DFT results

Calculations on a sheet of GeS with LDA yield an average electron effective mass of 0.19 m_e.

With PET-MAD-S 1.6 (machine-learned potential), we obtain for C2N3Nb3Zr2 [I4mm] a frequency of the lowest Γ-point optical mode (negative values denote imaginary frequencies) of 89.66 cm⁻¹.

With r2SCAN, we obtain for CrN4Nb2W [P-3m1] (remark: not the ground state) a N(E) within ~0.2 eV of EF of 0.188 states/eV per atom, an electron spin polarization in an energy window around EF of 9.55 % and a largest single-site spin moment (m_max) of 2.635 μ_B.

With PBE+D3(BJ), we obtain for Mo3ReS8 [Pmm2] (-1.5% (010) biaxial strain) a unit cell dimension a of 3.085 Å, a b-axis lattice constant of 12.12 Å, a lattice parameter c of 5.366 Å, a density ρ of 6.047 g/cm³, a mean nearest-neighbor separation of 2.386 Å and a min. Mo–1NN distance of 2.388 Å.